AlN [P63mc], O on N's site at the perfect basal screw dislocation, Burgers vector 1/3⟨11-20⟩, line along ⟨11-20⟩, core structure: shuffle set, in the middle of a six-membered ring, one defect per 12.4 Å of line by r2SCAN -> shortest interatomic distance to O at the core in charge state +1 1.78 angstrom, Löwdin charge on O at the dislocation core in charge state +1 -0.81 e, core-centre distance of the minimum-energy site, charge +1 1.7 angstrom, excess Voronoi volume, in the undecorated dislocation core, of the lowest-energy site for defect charge +1 3.4 %
gallium nitride GaN [P63mc, no. 186], O_i at a pure-edge threading dislocation with b = 1/3⟨11-20⟩, Burgers vector 1/3⟨11-20⟩, line along [0001], glide plane (1-100), core structure: 5/7 ring, one defect per 10.4 Å of line by r2SCAN -> shortest interatomic distance to O at the core in charge state 0 1.80 angstrom, Löwdin charge on O at the dislocation core in charge state 0 -0.75 e, core-centre distance of the minimum-energy site, charge 0 1.0 angstrom, excess Voronoi volume, in the undecorated dislocation core, of the lowest-energy site for defect charge 0 8.7 %
zinc sulfide ZnS [F-43m, no. 216], O_S substitutional defect at a 30° Shockley partial with Zn core, Burgers vector 1/6⟨112⟩, line along ⟨110⟩, glide plane (111), core structure: glide set, unreconstructed, one defect per 15.2 Å of line by r2SCAN -> shortest interatomic distance to O at the core in charge state 0 1.93 angstrom, Löwdin charge on O at the dislocation core in charge state 0 -1.25 e, core-centre distance of the minimum-energy site, charge 0 2.4 angstrom, excess Voronoi volume, in the undecorated dislocation core, of the lowest-energy site for defect charge 0 -1.8 %
GaAs [F-43m], interstitial O at the perfect screw dislocation, Burgers vector 1/2⟨110⟩, line along ⟨110⟩, core structure: glide set, reconstructed with a double period, one defect per 16.0 Å of line by r2SCAN -> shortest interatomic distance to O at the core in charge state 0 1.82 angstrom, Löwdin charge on O at the dislocation core in charge state 0 -0.75 e, core-centre distance of the minimum-energy site, charge 0 0.5 angstrom, excess Voronoi volume, in the undecorated dislocation core, of the lowest-energy site for defect charge 0 3.7 %
CSi [P63mc, no. 186], O interstitial at the C core of the vacancy-type Frank partial, 4H polytype, b = 1/4[0001], ξ along ⟨11-20⟩, faulted (0001) plane, lowest-energy core among those searched, 12.3 Å line length per defect by r2SCAN -> d_min(O–X) in bulk, X = any neighboring atom, charge state 0 1.41 angstrom, Löwdin atomic charge on O in the bulk (q = 0) -0.57 e, ΔV_rel (bulk, q = 0) 10.0 Å³